Simulation summary

Within LDA + Kubo-Greenwood on PBEsol geometries, indium atoms randomly occupying aluminum lattice sites in cubic scandium trialuminide (Al3Sc) (No. 221) (c = 25.0/100 per lattice site, or 33% relative to Al sites only, static ions, directional average) (remark: over 15% unsure, as the sampled cells differ) is found to have a residual resistivity ρ0 of 12.9 μΩ cm and a residual electrical resistivity normalized by defect concentration of 0.52 μΩ cm per % of sites.
Solute Os atoms in orthorhombic dinickel silicide (Ni2Si) (No. 62) (chemical potentials bounded by the elemental phases or spontaneous vacancy formation, competing compounds not considered) was studied in r2SCAN meta-GGA (remark: this method missed its lab check), where its Ni-rich equilibrium activation enthalpy of diffusion via V_Ni, with its most stable site as the zero of energy equals 2.72 eV and its Q (V_Ni mechanism, equilibrium, Si-rich, from the most stable site) equals 1.93 eV.
Within HSE06+D3(BJ), an O vacancy with added 2 H near the interface of amorphous Al2O3 on SnO(001) (SnO side of interface 1, d = 2.7 Å) (remark: one site in one model; shallow levels aren't counted; the passivant doesn't stay bonded at the defect; includes a wider rearrangement of the stack) is found to have a stable charge state across the SnO band gap of 3 e.
The reaction GeH3SiH3(g) + H* → SiH3* + GeH4(g) (exchange with a surface group; the molecule's Si atom gives one of its own H atoms to the leaving group, and takes the surface's) at a surface Ge atom next to Si on H-covered Si(001)-2×1 (2.36 nm² cell) was studied in transition-state theory on RPBE//r2SCAN+rVV10 (remark: not checked against measurements), where its decadic logarithm of the rate of passage over the barrier (s⁻¹ per empty site) starting from gas at 1 Torr and 400 °C equals -12.5, its decadic logarithm of the rate of passage over the barrier (s⁻¹ per empty site) starting from gas at 1 Torr and 600 °C equals -9.0, its decadic logarithm of the rate of passage over the barrier (s⁻¹ per empty site) starting from gas at 1 Torr and 800 °C equals -6.7 and its decadic logarithm of the rate of passage over the barrier (s⁻¹ per empty site) starting from gas at 1 Torr and 1000 °C equals -5.1.
Within transition-state theory on r2SCAN+rVV10, the etch step *GaF + *NH + HCl(g) → *GaF-Cl + *NH-H (HCl splitting its H-Cl bond over GaF and NH) on F/H-terminated GaN(10-10) (one F per surface Ga, one H per surface N) (supercell cross-section 0.99 nm²) (remark: not checked against measurements) is found to have a log base 10 of the number of barrier crossings per second per open site from the gas at 25 °C and 1 Torr of -20.8, a log base 10 of the number of barrier crossings per second per open site from the gas at 250 °C and 1 Torr of -11.0, a log base 10 of the number of barrier crossings per second per open site from the gas at 600 °C and 1 Torr of -5.6, a log10 of the forward rate constant (s⁻¹) at 25 °C, starting from the adsorbed reactant of -19.3, a log10 of the forward rate constant (s⁻¹) at 250 °C, starting from the adsorbed reactant of -6.2 and a log10 of the forward rate constant (s⁻¹) at 600 °C, starting from the adsorbed reactant of 0.7.
A Ga atom (bonded to 4 O; 3.55 Å from the defect) at interstitial H (charge -1; as a hydroxyl; nearest metals In at 2.7 Å, In at 2.7 Å, In at 2.7 Å, In at 2.8 Å and Ga at 3.1 Å) in amorphous In-Ga-Zn oxide (In:Ga:Zn = 3:1:1) was studied in r2SCAN meta-GGA (remark: such values missed their lab check; a learned potential made the glass; metals trap two of the electrons, and in HSE06 such forms are almost never as stable as charge +1; includes a lasting rearrangement of the glass; the sign means little, as η is near 1), where its ⁷¹Ga quadrupolar coupling constant C_Q equals 11.2 MHz and its asymmetry parameter of the nuclear quadrupole interaction equals 0.92.
the reaction between the adsorbates Al(CH3CH(CH2)CH3) and H that leaves one Al adatom and surface-bound CH3CH(CH3)CH3 on RuAl(110) terminated by aluminum and ruthenium was studied in rev-vdW-DF2 (remark: this method missed its lab check), where its ETS − EIS, with the reactants adsorbed separately as the initial state equals 1.70 eV.
Within ωB97M-V//ωB97X-D3(BJ), the oxidative addition reaction IrCl(CO)3 + CH4 → IrH(CH3)Cl(CO)3 in the gas phase is found to have an Eckart tunneling correction factor for the highest transition state at 100 °C of 2, an Eckart tunneling correction factor for the highest transition state at 200 °C of 1.5, an Eckart tunneling correction factor for the highest transition state at 300 °C of 1.3 and an Eckart tunneling correction factor for the highest transition state at 400 °C of 1.2.
Within ωB97M-V/SMD//B3LYP-D4 with 12 explicit outer waters, [RuO2(C3H3O4)(OH)(H2O)] in water (trigonal bipyramidal, triplet, ligand bound by 1 carboxyl O, protonated at carboxyl O; ligand, in any protonation state: malonate) is found to have a net IAO charge on the outer-sphere waters of 0.20 e.
Within r2SCAN+rVV10, (Y, Mo)-codoped t-ZrO2 (P42/nmc) with dopants on 6.25% and 3.12% of cation sites, respectively (stress-free, Zr29Y2MoO64 SQS supercell, one configuration) (remark: not checked against measurements) is found to have an average high-frequency dielectric constant ε∞ of 5.10.
An O atom (bonded to 1 In and 3 Zn at 1.98 to 2.20 Å) (the higher in coupling of 2 such) in amorphous oxide of In and Zn in the atomic ratio 1:3 (quenched structure 7, no defects) was studied in r2SCAN with semicore states (remark: such values missed their lab check; a learned potential made the glass), where its ¹⁷O quadrupole coupling C_Q (eQV_zz/h) equals 3.52 MHz.
Within G0W0@ωB97X-D3(BJ)//ωB97X-D3(BJ), gaseous Zn(OMe)2 (name: dimethoxozinc) (remark: not checked against measurements) is found to have a vertical ionization energy from occupied level 8 (counted from the HOMO, degenerate levels as one) of 15.4 eV, a vertical ionization energy from occupied level 9 (counted from the HOMO, degenerate levels as one) of 17.8 eV, a vertical ionization energy from occupied level 10 (counted from the HOMO, degenerate levels as one) of 17.8 eV, a vertical ionization energy from occupied level 11 (counted from the HOMO, degenerate levels as one) of 17.8 eV, a vertical ionization energy from occupied level 12 (counted from the HOMO, degenerate levels as one) of 21.9 eV and a vertical ionization energy from occupied level 13 (counted from the HOMO, degenerate levels as one) of 22.2 eV.